LaIrAl2 (R3m) | DFT (PBEsol) | lowest q = 0 optical phonon frequency ν_opt (minus sign if imaginary) 95.20 1/cm
Hf4Zr2C5 (R-3m) | SCAN+rVV10 | mean density of states in a window of roughly ±0.4 eV centred on E_F 0.359 states/eV per atom